DFT results

| formula | symmetry | method | remark | result |
|---|---|---|---|---|
| PtAuAl4 | P4/mmm | r²SCAN | metallic, and in good metals electrons carry most of the heat | electronic heat conductivity λ_e at 300 K by the Wiedemann–Franz–Lorenz law 110 W/(m K); B/G 3.00; longitudinal sound velocity 4.85 km/s; S-wave velocity V_S 2.33 km/s; average speed of sound 2.62 km/s; Debye temperature θ_D 300 K; minimum lattice thermal conductivity 0.78 W/(m K) |
| Ti4GeSi7 | I212121 | r²SCAN | metallic, and in good metals electrons carry most of the heat | electronic heat conductivity λ_e at 300 K by the Wiedemann–Franz–Lorenz law 52 W/(m K); B/G 1.23; longitudinal sound velocity 8.22 km/s; S-wave velocity V_S 5.13 km/s; average speed of sound 5.65 km/s; Debye temperature θ_D 695 K; minimum lattice thermal conductivity 1.8 W/(m K) |
| HfTi5N5 | C2/m | r²SCAN | metallic, and in good metals electrons carry most of the heat | electronic heat conductivity λ_e at 300 K by the Wiedemann–Franz–Lorenz law 17 W/(m K); B/G 1.74; longitudinal sound velocity 8.00 km/s; S-wave velocity V_S 4.56 km/s; average speed of sound 5.07 km/s; Debye temperature θ_D 683 K; minimum lattice thermal conductivity 2.0 W/(m K) |
| Ti3Ta2C4 | C2/m | r²SCAN | metallic, and in good metals electrons carry most of the heat | electronic heat conductivity λ_e at 300 K by the Wiedemann–Franz–Lorenz law 25 W/(m K); B/G 1.51; longitudinal sound velocity 7.07 km/s; S-wave velocity V_S 4.19 km/s; average speed of sound 4.64 km/s; Debye temperature θ_D 611 K; minimum lattice thermal conductivity 1.7 W/(m K) |
| SrMg2Cu2Ge2 | R-3m | r²SCAN | metallic, and in good metals electrons carry most of the heat | electronic heat conductivity λ_e at 300 K by the Wiedemann–Franz–Lorenz law 39 W/(m K); B/G 1.38; longitudinal sound velocity 4.99 km/s; S-wave velocity V_S 3.03 km/s; average speed of sound 3.35 km/s; Debye temperature θ_D 370 K; minimum lattice thermal conductivity 0.85 W/(m K) |
| NbAgZn2 | P4/mmm | r²SCAN | metallic, and in good metals electrons carry most of the heat | electronic heat conductivity λ_e at 300 K by the Wiedemann–Franz–Lorenz law 57 W/(m K); B/G 2.44; longitudinal sound velocity 4.79 km/s; S-wave velocity V_S 2.47 km/s; average speed of sound 2.76 km/s; Debye temperature θ_D 329 K; minimum lattice thermal conductivity 0.86 W/(m K) |
| LaAuGa2Al4 | P4/mmm | r²SCAN | metallic, and in good metals electrons carry most of the heat | electronic heat conductivity λ_e at 300 K by the Wiedemann–Franz–Lorenz law 25 W/(m K); B/G 1.71; longitudinal sound velocity 5.09 km/s; S-wave velocity V_S 2.92 km/s; average speed of sound 3.25 km/s; Debye temperature θ_D 360 K; minimum lattice thermal conductivity 0.84 W/(m K) |
| CaScPd2 | P4/mmm | r²SCAN | metallic, and in good metals electrons carry most of the heat | electronic thermal conductivity at 300 K from the Wiedemann–Franz law (PBEsol) 83 W/(m K); B/G 2.53; longitudinal sound velocity 4.40 km/s; S-wave velocity V_S 2.24 km/s; average speed of sound 2.51 km/s; Debye temperature θ_D 276 K; minimum lattice thermal conductivity 0.68 W/(m K) |